Calculated properties

Within hybrid DFT (HSE06), Ca2Cu4SeS3 (Cm, no. 8) is found to have an average volume per atom of 18.1 A^3/atom. Within DFT (r2SCAN), MgAl2O4 (Cmcm, no. 63) (+2.25% strain along the [100] axis, no transverse cell relaxation) is found to have a static dielectric constant of 16.5. Measurements on unstrained MgAl2O4 (spinel, Fd-3m) find a static permittivity of 8.3 (single crystal, 298 K).